Computed values

gaseous TiFCl3 (name: trichlorofluorotitanium) was studied in ωB97M-V without VV10//ωB97X-D3(BJ) (remark: not checked against measurements), where its mean static electronic polarizability equals 11.6 Å³.
Within ωB97M-V without VV10//ωB97X-D3(BJ), gaseous Si(NH2)(NMe2)2 (name: amidobis(dimethylamido)silicon) (remark: not checked against measurements) is found to have a mean static electronic polarizability of 16.9 Å³.
Within ωB97M-V without VV10//ωB97X-D3(BJ), gaseous LaOBr (name: bromooxolanthanum) (remark: not checked against measurements) is found to have a mean static electronic polarizability of 9.67 Å³.
gaseous InOBr (name: bromooxoindium) was studied in ωB97M-V without VV10//ωB97X-D3(BJ) (remark: not checked against measurements), where its mean static electronic polarizability equals 9.10 Å³.
gaseous ZrCp(NMe2)2 (name: (cyclopentadienyl)bis(dimethylamido)zirconium) was studied in ωB97M-V without VV10//ωB97X-D3(BJ) (remark: not checked against measurements), where its mean static electronic polarizability equals 25.3 Å³.
Within ωB97M-V without VV10//ωB97X-D3(BJ), gaseous HfCp(OH) (name: (cyclopentadienyl)(hydroxo)hafnium) (remark: not checked against measurements; spin-contaminated) is found to have a mean static electronic polarizability of 17.3 Å³.
Within ωB97M-V without VV10//ωB97X-D3(BJ), gaseous AlCl(OEt) (name: chloro(ethoxo)aluminium) (remark: not checked against measurements) is found to have a mean static electronic polarizability of 11.2 Å³.
Within ωB97M-V without VV10//ωB97X-D3(BJ), gaseous TaCl3(OH) (name: trichloro(hydroxo)tantalum) (remark: not checked against measurements) is found to have a mean static electronic polarizability of 13.3 Å³.
Within ωB97M-V without VV10//ωB97X-D3(BJ), gaseous TiCl3(OEt) (name: trichloro(ethoxo)titanium) (remark: not checked against measurements) is found to have a mean static electronic polarizability of 16.4 Å³.
gaseous WCl5(C2H4) (name: pentachloro(ethylene)tungsten) was studied in ωB97M-V without VV10//ωB97X-D3(BJ) (remark: not checked against measurements), where its mean static electronic polarizability equals 21.8 Å³.
gaseous SnCl(OMe) (name: chloro(methoxo)tin) was studied in ωB97M-V without VV10//ωB97X-D3(BJ) (remark: not checked against measurements), where its mean static electronic polarizability equals 10.7 Å³.
Within ωB97M-V without VV10//ωB97X-D3(BJ), gaseous i-Si4H10 (name: isotetrasilane) (remark: not checked against measurements) is found to have a mean static electronic polarizability of 18.4 Å³.
gaseous AsH2I (name: iodoarsine) was studied in ωB97M-V without VV10//ωB97X-D3(BJ) (remark: not checked against measurements), where its mean static electronic polarizability equals 10.3 Å³.
Within ωB97M-V without VV10//ωB97X-D3(BJ), gaseous W(NtBu) (name: (tert-butylimido)tungsten) (remark: not checked against measurements) is found to have a mean static electronic polarizability of 20.0 Å³.
Within ωB97M-V without VV10//ωB97X-D3(BJ), gaseous BMe2(iPr) (name: isopropyldimethylborane) (remark: not checked against measurements) is found to have a mean static electronic polarizability of 11.6 Å³.
gaseous WCl(OH) (name: chloro(hydroxo)tungsten) was studied in ωB97M-V without VV10//ωB97X-D3(BJ) (remark: not checked against measurements; a ground state's spin is unsure), where its mean static electronic polarizability equals 10.2 Å³.